DFT results

Calculations on InAsO4 (I41/a) with PBEsol yield a bulk modulus of 155 GPa.

With MACE-MPA-0 (machine-learned potential), we obtain for Ba2ScTaO6 (P4/mmm) a bulk modulus of 144 GPa.

Calculations on hexagonal W4SiC2P (#187) with PET-OMAD-S (machine-learned potential) yield a bulk modulus of 232 GPa.

Calculations on tetragonal CaLaLuZn (#139) with PBEsol yield a bulk modulus of 34 GPa.

Calculations on orthorhombic V5Cu (#65) with PBEsol yield a bulk modulus of 192 GPa.

With PET-OMAD-S (machine-learned potential), we obtain for monoclinic Cu3Au2Sn (#12) a bulk modulus of 115 GPa.

Calculations on TaAu (Pmma) with PET-OMat-S (machine-learned potential) yield a bulk modulus of 187 GPa.

Calculations on monoclinic VWGe4 (#12) with PET-OMAD-S (machine-learned potential) yield a bulk modulus of 162 GPa.

Calculations on RhCu2Al3 (Cmmm) with PBEsol yield a bulk modulus of 158 GPa.

With PBEsol, we obtain for tetragonal ordered ZnCuAs0.75P0.25 (#107) a bulk modulus of 103 GPa.

Calculations on Y3Ag3ZrTe8 (R-3m) with PET-OMAD-S (machine-learned potential) yield a bulk modulus of 47 GPa.

Calculations on Ba2Au (R-3m) with PBEsol yield a bulk modulus of 12 GPa.

Calculations on Ba2AgAuO4 (C2/m) with CAM-B3LYP yield a bulk modulus of 80 GPa.

With PBEsol, we obtain for tetragonal MgYZn2Pb (#119) a bulk modulus of 64 GPa.

Calculations on cubic NbNiCd (#216) with MACE-MPA-0 (machine-learned potential) yield a bulk modulus of 138 GPa.

With r2SCAN, we obtain for monoclinic ordered HgSnAs1.5Sb0.5 (#5) a bulk modulus of 51 GPa.

With PBEsol, we obtain for Hf6C2O (P-31m) a bulk modulus of 175 GPa.

Calculations on Zn4Se3Te (R3m) with PBEsol yield a bulk modulus of 60 GPa.

With PBEsol, we obtain for orthorhombic La2RhGe (#38) a bulk modulus of 73 GPa.

With MACE-MPA-0 (machine-learned potential), we obtain for tetragonal ordered Rb0.5K0.5LiSe (#99) a bulk modulus of 22 GPa.

Calculations on Sr2LaTaO6 (R-3) with MACE-MPA-0 (machine-learned potential) yield a bulk modulus of 118 GPa.

With PBEsol, we obtain for Ag2ZnHfTe4 (I-4) a bulk modulus of 49 GPa.

Calculations on TiRhPdAg (Pmmm) with PET-MAD-S 1.6 (machine-learned potential) yield a bulk modulus of 169 GPa.

With r2SCAN, we obtain for LaZnSi (P63/mmc) a bulk modulus of 81 GPa.

With PET-OMat-S (machine-learned potential), we obtain for LaScCS (R3m) a bulk modulus of 96 GPa.

With HISS, we obtain for tetragonal TiCu2Sb (#123) a bulk modulus of 126 GPa.

With PBEsol, we obtain for orthorhombic TiRuSi (#62) a bulk modulus of 206 GPa.

With MACE-MPA-0 (machine-learned potential), we obtain for monoclinic SrGdO4 (#8) a bulk modulus of 72 GPa.

Calculations on tetragonal ordered In0.2Ga0.4Al0.4As (#119) with PET-OMat-S (machine-learned potential) yield a bulk modulus of 59 GPa.

With PBEsol, we obtain for monoclinic ordered BeZn2SeTe0.5S1.5 (#8) a bulk modulus of 72 GPa.

With HSE06, we obtain for RhPd2Sn (P4/mmm) a bulk modulus of 185 GPa.

With PBEsol, we obtain for hexagonal MgZnSn (#194) a bulk modulus of 57 GPa.